Calculated properties

We ran rev-vdW-DF2 on CCC* on Si-terminated C54-TiSi2(111) (remark: the surface itself rearranges) and found that its net Bader charge on the adsorbate is -3.49 e, its work function change on adsorption (one adsorbate per 1.36 nm²) is -0.07 eV and its highest harmonic wavenumber of the adsorbate is 1241 cm-1.
When SiClOC(CH3)(CHC(CH3)(O)) adsorbed on Ni/Si-terminated NiSi(010) (axes b < a < c) is calculated with rev-vdW-DF2, the net Bader charge on the adsorbate is -1.81 e, the work function change on adsorption (one adsorbate per 1.16 nm²) is -0.43 eV and the highest harmonic wavenumber of the adsorbate is 3035 cm-1.
When TiN(111) with 1 ML NH on the next N sites and adsorbed InCl3 (coverage 1.08 × 10¹⁴ cm⁻², molecular state) is calculated with r²SCAN+rVV10 (remark: an idealized termination), the net Bader charge on the adsorbate is -0.21 e and the work function change on adsorption is 2.86 eV.
We ran r²SCAN+rVV10 on (2,4-dimethylpentadienyl)(ethylcyclopentadienyl)ruthenium adsorbed on β-Si3N4(0001) with 6.0 NH2 and 6.0 NH per nm² (coverage 0.67 × 10¹⁴ cm⁻², molecular state) and found that its net Bader charge on the adsorbate is 0.00 e and its vacuum level shift on adsorption is -0.23 eV.
We ran rev-vdW-DF2 on CH2NH2 adsorbed on Ru(10-11) and found that its net Bader charge on the adsorbate is -0.15 e, its work function change on adsorption (one adsorbate per 0.93 nm²) is -1.02 eV and its highest harmonic wavenumber of the adsorbate is 3414 cm-1.
We ran r²SCAN+rVV10 on atomic H adsorbed on bare Mo(110) (coverage 0.89 per nm²) and found that its net Bader charge on the adsorbate is -0.50 e, its work function change on adsorption is 0.00 eV and its magnitude of the adsorbate's Hirshfeld spin moment is 0.00 μB.
When HF adsorbed on the bare (0001) facet of Re (coverage 0.95 × 10¹⁴ cm⁻², molecular state) is calculated with r²SCAN+rVV10, the net Bader charge on the adsorbate is -0.06 e and the work function change on adsorption is -0.02 eV.
We ran rev-vdW-DF2 on N2H4 adsorbed on Rh(111) precovered with 6.0 Cl per nm² (1.01 nm² cell) and found that its net Bader charge on the adsorbate is 0.36 e, its work function change on adsorption is -0.58 eV and its highest harmonic wavenumber of the adsorbate is 3362 cm-1.
When PCl3 adsorbate on a hydroxylated α-Al2O3(0001) surface with a bridging OH coverage of 15.3 per nm² (coverage 0.73 × 10¹⁴ cm⁻², molecular state) is calculated with r²SCAN+rVV10 (remark: at best metastable, as a reacted form is lower in r2SCAN+rVV10), the net Bader charge on the adsorbate is -0.02 e and the vacuum level shift on adsorption is 0.51 eV.
When adsorbed CH3N(C)CH2CNCH2 on Ni(111) is calculated with rev-vdW-DF2, the net Bader charge on the adsorbate is -0.76 e, the work function change on adsorption (one adsorbate per 0.85 nm²) is -1.63 eV and the highest harmonic wavenumber of the adsorbate is 3046 cm-1.
When Me3SiCl/Al(111) (clean surface) (coverage 0.91 × 10¹⁴ cm⁻², molecular state) is calculated with r²SCAN+rVV10 (remark: some Bader basins are ill defined), the net Bader charge on the adsorbate is -0.06 e.
When atomic Mo adsorbed on Si-terminated hexagonal MoSi2(10-11) is calculated with rev-vdW-DF2, the net Bader charge on the adsorbate is 0.27 e, the work function change on adsorption (one adsorbate per 1.07 nm²) is -0.30 eV and the highest harmonic wavenumber of the adsorbate is 221 cm-1.
We ran rev-vdW-DF2 on SiCl2F adsorbed on Si-terminated ZrSi2(021) (axes c < a < b) and found that its net Bader charge on the adsorbate is -0.50 e, its work function change on adsorption (one adsorbate per 0.92 nm²) is 0.11 eV and its highest harmonic wavenumber of the adsorbate is 847 cm-1.
When SiMe3(NHSiMe3) adsorbed on Si(100)-(2×1), with one OH and one H on each dimer, and every OH on the same side of the row (coverage 0.85 × 10¹⁴ cm⁻², molecular state) is calculated with r²SCAN+rVV10, the net Bader charge on the adsorbate is 0.05 e and the vacuum level shift on adsorption is -0.21 eV.
We ran rev-vdW-DF2 on CCCC on the Al-terminated (110) surface of Al3Ti and found that its net Bader charge on the adsorbate is -4.61 e, its work function change on adsorption (one adsorbate per 1.4 nm²) is 0.01 eV and its highest harmonic wavenumber of the adsorbate is 1201 cm-1.
When HfCl4/monolayer WSe2, freestanding (coverage 0.66 × 10¹⁴ cm⁻², molecular state) is calculated with r²SCAN+rVV10, the net Bader charge on the adsorbate is -0.02 e and the vacuum level shift on adsorption is 0.06 eV.
We ran r²SCAN+rVV10 on SiF2 adsorbed on the bare (111) facet of Cu (coverage 1.14 × 10¹⁴ cm⁻², molecular state) (remark: a lower site may have been missed) and found that its net Bader charge on the adsorbate is 0.14 e and its work function change on adsorption is 0.33 eV.
When SiHMe3 adsorbed on bare RuAl(110) (coverage 1.00 per nm², intact) is calculated with r²SCAN+rVV10 (remark: at best metastable, as a reacted form is lower in r2SCAN+rVV10), the net Bader charge on the adsorbate is -0.01 e and the work function change on adsorption is -0.48 eV.
We ran rev-vdW-DF2 on adsorbed CH2CCHC on Ir(111) and found that its net Bader charge on the adsorbate is -0.54 e, its work function change on adsorption (one adsorbate per 1.03 nm²) is -0.62 eV and its highest harmonic wavenumber of the adsorbate is 3039 cm-1.
When 3-hexyne adsorbed on 4H-SiC(0001), with one OH on each top Si atom (coverage 1.02 × 10¹⁴ cm⁻², molecular state) is calculated with r²SCAN+rVV10 (remark: an idealized termination), the net Bader charge on the adsorbate is 0.02 e and the vacuum level shift on adsorption is -0.09 eV.
We ran r²SCAN+rVV10 on SiCl4 adsorbed on hydroxylated tetragonal SrTiO3(001), SrO-ended, with 3.3 OH that bridge two Sr and 3.3 lattice OH per nm² (coverage 0.83 per nm², intact) (remark: the real surface's reconstruction is left out; the surface is metastable, as it has a lower form; at best metastable, as a reacted form is lower in r2SCAN+rVV10; a bond of the surface opens) and found that its net Bader charge on the adsorbate is -0.05 e and its vacuum level shift on adsorption is 2.06 eV.
When Ir(acac)(CO) adsorbed on Al/Ir-terminated IrAl(110) (acac: acetylacetonate) is calculated with rev-vdW-DF2, the net Bader charge on the adsorbate is -1.62 e, the work function change on adsorption (one adsorbate per 1.79 nm²) is -0.45 eV and the highest harmonic wavenumber of the adsorbate is 3049 cm-1.
We ran rev-vdW-DF2 on SiH2OC(CH3)(CHC(CH3)(O)) adsorbed on Si-terminated CoSi2(111) and found that its net Bader charge on the adsorbate is -1.51 e, its work function change on adsorption (one adsorbate per 1.12 nm²) is -0.60 eV and its highest harmonic wavenumber of the adsorbate is 3034 cm-1.
We ran r²SCAN+rVV10 on tricarbonyl(2,3-dimethylbutadiene)ruthenium adsorbed on W(110), with half a layer of O in threefold hollows (2×1) (coverage 0.88 per nm², intact) (remark: at best metastable, as a reacted form is lower in r2SCAN+rVV10) and found that its net Bader charge on the adsorbate is -1.53 e and its work function change on adsorption is -0.94 eV.